crystal; symmetry; system; functional; mean nearest-neighbour (NN) spacing [Å]; film thickness measured between the outermost atomic centers [Å]; shortest interatomic contact [Å]
monoclinic YNbO4 (yttrium orthoniobate); #4; (100) facet, d_slab = 15.3 Å; PBEsol; 1.996; 14.72; 1.818
NaSb; P21/c; (001) surface, 5.5 Å film; PBEsol; 3.014; 3.959; 2.870
orthorhombic HfZr2N3(001) slab; #71; d_slab = 4.8 Å; PBEsol; 2.198; 3.030; 2.190
PtNiGe2; Pmn21; (100) surface, 5.4 Å film; r²SCAN; 2.369; 3.616; 2.298
orthorhombic W3Ge2Si4(100) slab; #42; d_slab = 4.6 Å; PBE; 2.560; 3.198; 2.480
L10 NiFe(110) slab; -; d_slab = 10.5 Å; PBEsol; 2.448; 8.716; 2.427
orthorhombic ZrTiSi2(010) slab; #31; d_slab = 13.4 Å; PBEsol; 2.502; 11.86; 2.399
B1 titanium(IV) carbide(001) slab; -; d_slab = 13.0 Å; PBE; 2.126; 10.91; 2.078